Calculated properties

lone W atom adsorbed on Cu(110) with both in-plane lattice constants expanded by 3%
functional: transition-state theory on r²SCAN+rVV10
remark: not checked against measurements; the adatom is metastable, as it's lower once it enters or rearranges the surface; functionals disagree on its spin
site-to-site jump frequency per path along the second-easiest direction at 25 °C: 2.5e-17 s⁻¹
site-to-site jump frequency per path along the second-easiest direction at 100 °C: 1.6e-11 s⁻¹
site-to-site jump frequency per path along the second-easiest direction at 250 °C: 6.7e-05 s⁻¹
site-to-site jump frequency per path along the second-easiest direction at 400 °C: 0.32 s⁻¹

Ti monomer on Mo(211)
functional: transition-state theory on r²SCAN+rVV10
remark: this method missed its lab check on barriers; the slab's magnetism may be an artefact
site-to-site jump frequency per path along the second-easiest direction at 25 °C: 6.2e-23 s⁻¹
site-to-site jump frequency per path along the second-easiest direction at 100 °C: 6.5e-16 s⁻¹
site-to-site jump frequency per path along the second-easiest direction at 250 °C: 6.6e-08 s⁻¹
site-to-site jump frequency per path along the second-easiest direction at 400 °C: 0.0018 s⁻¹